DFT results

W(NtBu)2(NMe2)2 adsorbed on bare Pt(111) (molecular adsorption, coverage 0.60 nm⁻²) was studied in r²SCAN+rVV10, where its shortest W-Pt bond length between adsorbate and surface equals 2.60 Å, its shortest N-Pt bond length between adsorbate and surface equals 2.09 Å, its largest change in W–N bond distance upon adsorption equals 0.249 Å, its largest change in C–N bond distance upon adsorption equals 0.053 Å and its largest change in C–H bond distance upon adsorption equals -0.013 Å.